First-principles data

When trigonal TiNb$_3$O$_8$ (P$\bar{3}$m1, #164) is calculated with r2SCAN+D3(BJ), the net magnetic moment μ is 0.2 μB/atom.

When ScNbMnFe (P42/mmc) is calculated with r2SCAN, the net magnetic moment μ is 0.6 μB/atom.

We ran HISS on hexagonal FeCo$_4$Mn (P6/mmm, #191) and found that its net magnetic moment μ is 2.4 μB/atom.

We ran revPBE0 on rhombohedral La$_6$IrO$_{12}$ (R$\bar{3}$, #148) (+3% biaxial strain parallel to (0001)) and found that its net magnetic moment μ is 0.2 μB/atom.

When Fe3GaIn2 (P4/mmm) is calculated with PBEsol (remark: doubtful), the net magnetic moment μ is 0.9 μB/atom.

When FeRh4In5 (P4/mmm) (on the lattice of FeCo4In5) is calculated with TM (remark: doubtful), the net magnetic moment μ is 0.2 μB/atom.

We ran LAK on MnN2Se2 (P-3m1) (+3% biaxial strain in the (0001) plane) and found that its net magnetic moment μ is 0.6 μB/atom.

When tetragonal FePt$_3$Cu$_2$ (P4/mmm, #123) is calculated with WC, the net magnetic moment μ is 0.7 μB/atom.

We ran PBEsol on MnOs6Ga6 (Immm) (on the lattice of MnFe6Ga6) and found that its net magnetic moment μ is 0.3 μB/atom.

When hexagonal UFeSn (P$\bar{6}$2m, #189) is calculated with r2SCAN (remark: doubtful), the net magnetic moment μ is 0.4 μB/atom.

When monoclinic VHf$_2$SeS$_5$ (Cm, #8) (at 3 GPa) is calculated with TM, the net magnetic moment μ is 0.1 μB/atom.

We ran WC on cubic CoPd$_7$ (Fm$\bar{3}$m, #225) (remark: doubtful: the cell isn't fully relaxed) and found that its net magnetic moment μ is 0.5 μB/atom.